Q: What does r2SCAN+rVV10 give for the reaction Nb-O + NH3 → Nb-NH2 + H-O of one molecule with one Nb-O bond in amorphous Nb$_{2}$O$_{5}$ network (Nb–O site (1.86 Å, chosen for a low product energy), product: attacked Nb bonded to 5 O, leaving O to 2 Nb, angle 110° relative to the bond) (remark: a learned potential made the glass; other bonds change too; the attacked bond doesn't fully break)?
A: The attacked-Nb Bader charge is 2.82 e, the net atomic charge of the leaving O from Bader analysis is -1.25 e, the AIM charge on the nitrogen atom from the reactant molecule is -1.34 e and the Bader charge of the transferred hydrogen is 0.64 e.